Calculated properties

| Compound | Case | Theory | Remark | out-of-plane IR intensity per cell [km/mol] |
|---|---|---|---|---|
| alpha-cristobalite SiO2 (101) surface carrying 4.9 × 10¹⁴ single silanols/cm² | band of the bend of NH bonded to Hf and N (the lower in wavenumber of 2 such; one mode per cell) at the reacting site after the step O-HfCl3* + Me2NNH2 → O-HfCl2(NHNMe2)* + HCl (earlier: HfCl4 binds at O-H and loses Cl as HCl), 1.6 nm² per periodic cell | rev-vdW-DF2 | not checked against measurements; the product may have lower forms; less sure, as it couples to atoms that were held | 30 |